{"formula": "1T-PtSe2", "sg": "P-3m1, #164", "case": "-0.5% uniaxial strain along [11-20]", "xc": "r²SCAN+D3(BJ)", "mean ε_trans [%]": 0.295}
{"formula": "Pb2CGe", "sg": "R3m, #160", "case": "+1.5% uniaxial strain along [0001]", "xc": "r2SCAN meta-GGA", "mean ε_trans [%]": -0.389}
{"formula": "tetragonal TiIr", "case": "+0.8% uniaxial strain along [110]", "xc": "r2SCAN meta-GGA", "mean ε_trans [%]": -0.290}
{"formula": "tantalum niobium molybdenum phosphide Ta2Nb2MoP5", "sg": "P-6m2, #187", "case": "-2.25% uniaxial strain along [11-20]", "xc": "r2SCAN meta-GGA", "mean ε_trans [%]": 0.556}
{"formula": "1T-TiS2", "case": "+2% uniaxial strain along [0001]", "xc": "r²SCAN+D3(BJ)", "mean ε_trans [%]": -0.104}
{"formula": "Sn4GeS4Se6", "sg": "P3m1", "case": "+3.6% uniaxial strain along [0001]", "xc": "HSE06+D3", "mean ε_trans [%]": -0.118}
{"formula": "Fe-Sn compound Fe3Sn", "sg": "P6_3/mmc, #194", "case": "+1% uniaxial strain along [1-100]", "xc": "DFT (PBEsol)", "mean ε_trans [%]": -0.289}
{"formula": "Al4SiC4", "sg": "P63mc", "case": "-2% uniaxial strain along [0001]", "xc": "HSE06 hybrid DFT", "mean ε_trans [%]": 0.227}
{"formula": "beta-MoSi2", "case": "+3% uniaxial strain along [0001]", "xc": "HSE06 hybrid DFT", "mean ε_trans [%]": -0.728}
{"formula": "calcium nickel silicide CaNiSi2", "sg": "P6_3/mmc, #194", "case": "+2% uniaxial strain along [0001]", "xc": "r2SCAN meta-GGA", "mean ε_trans [%]": -0.231}
{"formula": "indium titanium fluoride In2TiF6", "sg": "P-3m1, #164", "case": "+1.6% uniaxial strain along [1-100]", "xc": "HSE06 hybrid DFT", "mean ε_trans [%]": -0.810}
{"formula": "Ta5C3P2", "sg": "R-3m, #166", "case": "-1.5% uniaxial strain along [0001]", "xc": "r2SCAN meta-GGA", "mean ε_trans [%]": 0.523}
{"formula": "Ti-W-Co-Cu compound TiWCo9Cu", "sg": "R3m, #160", "case": "+1.5% uniaxial strain along [1-100]", "xc": "DFT (PBEsol)", "mean ε_trans [%]": -0.450}
{"formula": "stannite-type Cu2ZnGeS4", "case": "+2% uniaxial strain along [001]", "xc": "HSE06 hybrid DFT", "mean ε_trans [%]": -0.948}
{"formula": "keatite (SiO2)", "sg": "P43212", "case": "+1.5% uniaxial strain along [001]", "xc": "DFT (PBEsol)", "mean ε_trans [%]": -0.325}
{"formula": "21R-SiC", "case": "-1% uniaxial strain along [1-100]", "xc": "DFT (PBEsol)", "mean ε_trans [%]": 0.157}